Calculated properties

Formula, Case, Method, Remark, Classical capture barrier from the configuration-coordinate curves (hole capture at charge -2) [eV]
cubic indium(III) oxide, "substitutional Ti on the In site complexed with an In monovacancy (Ti_In–V_In), 6-fold O-coordinated In site (mean distance 2.18 Å) and 6-fold O-coordinated In site (mean distance 2.19 Å), total magnetic moment 1 μB for q = -1 and 0 μB for q = -2, metastable configuration for q = -1", r2SCAN, "one charge is never the lowest (negative U); the host also self-traps holes; from an extrapolated curve; such barriers missed their lab check, and real ones can be far lower", 0.16